DFT results

Formula, Symmetry, System, Method, Remark, Result
Im-3m W(110) on P42/mnm MgF2(100), -, -, r2SCAN+rVV10, -, shortest distance across 2.22 Å; interface dipole 0.159 eV
cubic ZnS(111)A with a NiTe2(0001) overlayer, -, -, r2SCAN+rVV10, -, shortest distance across 2.90 Å; interface dipole -0.372 eV
junction between β-Ga1.5Al0.5O3 and β-AlGa0.75In0.25O3 grown on β-Ga2O3(−201), -, -, a dielectric-dependent hybrid + spin-orbit coupling, this method failed a lab check: barrier for holes, hole barrier from the first layer into the second 0.0242 eV
B2O3(01-11) with a CsBr(110) overlayer, -, -, r2SCAN+rVV10, -, work of separation 0.282 J/m²; shortest distance across 2.29 Å; interface dipole -0.876 eV
GaSb/In0.1875Al0.8125As0.5625Sb0.4375 on GaSb(001), -, -, HSE06 + spin-orbit coupling, -, hole barrier from the first layer into the second 0.599 eV; calculated first layer's gap 0.589 eV
BeGeAs2, I-42d, -, r2SCAN, -, energy of formation -0.24 eV per atom
CaO(100)/Sc2O3(100) interface, -, -, r2SCAN+rVV10 with HSE06 band edges, -, valence offset (film less substrate) 0.693 eV; conduction offset (film less substrate) 0.319 eV
monolayer BiTeCl stacked on monolayer SiH, -, -, HSE06 with r2SCAN's spin-orbit shift, "unreliable, as it has next to no gap", calculated lower sheet's gap 2.91 eV; calculated upper sheet's gap 1.54 eV
TaN(10-11) [P-62m]/cubic HfO2(110) Schottky contact, -, -, r2SCAN+rVV10 with HSE06 band edges, this method failed a lab check: a barrier's change between two metals on one substrate, electron barrier 1.55 eV; hole barrier 3.88 eV
Sc3P, Pnma, (101) surface, r2SCAN, -, surface energy 1.50 J/m²
NiCo, No. 51, -, r2SCAN, -, calculated band gap 0.00 eV
"KMgF3(100)/Ge(110) interface, lattice match 3", -, -, r2SCAN+rVV10 with HSE06 band edges, -, valence offset (film less substrate) -4.91 eV; conduction offset (film less substrate) 4.22 eV
"NaCl(110)/ZnAl2O4(110) interface, lattice match 2", -, -, r2SCAN+rVV10 with HSE06 band edges, -, valence offset (film less substrate) -0.660 eV; conduction offset (film less substrate) -0.0141 eV
a-ZrO2 covered by TaSi3, -, -, r2SCAN with HSE06 band edges, a learned potential made the glass; doubtful, hole barrier 3.90 eV
MnSc3O, No. 221, -, r2SCAN, -, volume 17.2 Å³ per atom
"F-43m ZnS(111)B on P-3m1 La2O3(0001), fit 2", -, -, r2SCAN+rVV10, -, work of separation 1.03 J/m²; shortest distance across 1.86 Å; interface dipole 0.374 eV
Ti3PbCa4O12, No. 2, -, r2SCAN, -, volume 11.8 Å³ per atom
ScSi contact on Ga2AsSb(001), -, -, r2SCAN with HSE06 band edges, this method failed a lab check: a barrier's change between two contacts on one III–V crystal; this method failed a lab check: a barrier's change between two nitrides or other such compounds on Si or Ge, electron barrier 0.0727 eV; hole barrier 0.339 eV
monoclinic HfO2(11-1) with an Ag(100) overlayer, -, -, r2SCAN+rVV10, this method failed a lab check: work of separation, work of separation 0.791 J/m²
PbZrO3(001) with a cubic CdS(100) overlayer, -, -, r2SCAN+rVV10, -, work of separation 1.02 J/m²; shortest distance across 2.18 Å; interface dipole -0.0168 eV
Hf9HgSn2, P4/mmm, -, r2SCAN, -, density 13.26 g/cm³; energy above competing phases 35 meV/atom; cohesive energy 5.55 eV/atom; states at Fermi level 0.69 per eV per atom
C49-TiSi2 contact on GaAs(100), -, -, r2SCAN, -, interface energy 0.450 J/m²
Re contact on Cd2SeTe(001), -, -, r2SCAN with HSE06 band edges, this method failed a lab check: a barrier's change between two contacts on one III–V crystal; this method failed a lab check: a barrier's change between two nitrides or other such compounds on Si or Ge, electron barrier 0.296 eV; hole barrier 0.801 eV
Fm-3m Co2FeAl(100) on Fd-3m ZnGa2O4(100), -, -, r2SCAN+rVV10, -, shortest distance across 1.75 Å; interface dipole -1.93 eV
L12 Ni3Fe, -, -, r2SCAN, -, strain at the best match to MgO(001) that keeps its symmetry 15.4 %; smallest cell that fits MgO(001) within 2% 115 Å²; strain at the best simple match to MgO(001) that keeps its symmetry 15.4 %; strain at the best simple match to MgO(001) 15.4 %
KY3ThCoNi2C9, Pmn21, -, r2SCAN, -, shear modulus 45 GPa; Young's modulus 117 GPa
Bi2GeO5(110) with a Pt(100) overlayer, -, -, r2SCAN+rVV10, this method failed a lab check: work of separation, work of separation 1.32 J/m²
"Fm-3m SrF2(111) on Pm-3m SrZrO3(100), fit 3", -, -, r2SCAN+rVV10, -, work of separation 0.746 J/m²; shortest distance across 2.16 Å; interface dipole 0.0320 eV
Co2Si(100)/BeS(110) Schottky contact, -, -, r2SCAN+rVV10 with HSE06 band edges, this method failed a lab check: a barrier's change between two metals on one substrate, electron barrier 1.86 eV; hole barrier 2.22 eV
I4/mcm Ir3Si(001) on Fm-3m Cu(100), -, -, r2SCAN+rVV10, -, work of separation 4.71 J/m²; shortest distance across 2.51 Å; contact potential 0.872 eV
BaHfN2(001) with an InP(100) overlayer, -, -, r2SCAN+rVV10, -, work of separation 1.61 J/m²; shortest distance across 1.73 Å; interface dipole 4.28 eV
"Fm-3m Ir(111) on Fddd TiSi2(111), fit 2", -, -, r2SCAN+rVV10, -, work of separation 4.37 J/m²; shortest distance across 2.23 Å; contact potential 1.05 eV